## monoclinic hafnium dioxide (P2_1/c), Lu(Hf), charge 0, spin 1/2, about C1 symmetry, nucleus: Hf with 7 O at 2.04 to 2.22 Å, 2.21 Å from the atom with the most spin
HSE06 hybrid DFT results
remark: a lower, rearranged state exists; the isotropic part lacks core polarization
¹⁷⁷Hf isotropic hyperfine parameter a_iso: -14.7 MHz
dipolar ¹⁷⁷Hf hyperfine coupling constant T (A∥ = a_iso + 2T): -0.68 MHz